a P₂O₃(105̄) slab (space group P2₁) was studied in r2SCAN+rVV10 (remark: may be polar), where its surface formation energy equals 0.6 J/m².
Within DFT (r2SCAN), Ti₂Fe₄GeSi (space group P4/mmm) is found to have a formation energy of -0.4 eV atom⁻¹.
Within hybrid DFT (HSE06), Cs2Cu3GaS4 (space group Ibam) is found to have a theoretical band gap of 2.8 eV.
an YPd₂Sn(110) slab (space group Fm3̄m) was studied in RPBE, where its E_ads of CO (RPBE) equals -1.02 eV.